Computed values

strontium iron phosphide SrFeP [P4/nmm]; r2SCAN+rVV10; layer spacing in the crystal: 9.16 Å; shortest contact between layers: 4.55 Å
Ba4Sr5Au2 intermetallic [P2/m]; r2SCAN+rVV10; layer spacing in the crystal: 17.62 Å; shortest contact between layers: 4.47 Å
platinum rhodium selenide Pt2RhSe6 [C2/m]; r2SCAN+rVV10; layer spacing in the crystal: 5.03 Å; shortest contact between layers: 3.24 Å
barium mercury manganese bromide BaHgMnBr4 [P2_1/m]; r2SCAN+U+rVV10; layer spacing in the crystal: 8.78 Å; shortest contact between layers: 3.54 Å
cobalt rhodium telluride CoRhTe4 [P2/m]; r2SCAN+rVV10; layer spacing in the crystal: 5.49 Å; shortest contact between layers: 3.52 Å
niobium rhodium selenide Nb2RhSe6 [C2/m]; r2SCAN+rVV10; layer spacing in the crystal: 6.26 Å; shortest contact between layers: 3.49 Å
In(SeH)Se [Cc]; r2SCAN+rVV10; layer spacing in the crystal: 6.88 Å; shortest contact between layers: 3.36 Å
GaBi (gallium bismuthide) [P4/nmm]; r2SCAN+rVV10; layer spacing in the crystal: 10.27 Å; shortest contact between layers: 4.11 Å
Ba3Cu [Cmcm]; r2SCAN+rVV10; layer spacing in the crystal: 7.27 Å; shortest contact between layers: 4.47 Å
FeS (ferrous sulfide) [Cmme]; r2SCAN+rVV10; layer spacing in the crystal: 5.02 Å; shortest contact between layers: 3.65 Å